First-principles data

Au2Cu (P-62m), neutral N interstitial, 27-atom cell | r2SCAN meta-GGA | greatest distance moved by any host atom: 0.243 Å
Cd5S2SeTe2 (Cm, #8), neutral S vacancy defect (site 1 of 2), supercell size: 30 atoms | evGW0@PBEsol | theoretical largest energy gap near the Fermi level: 1.633 eV | theoretical energy separation between the highest filled and lowest empty states: 1.633 eV
(110)-oriented TlPbBr3 surface (Cmcm, #63), thickness t = 12.4 Å | DFT (PBEsol) | EA: 3.6 eV
Sc2Te3 (R-3), (10-10) surface, 8.1 Å film | HSE06 hybrid DFT | surface energy: 0.5 J m⁻²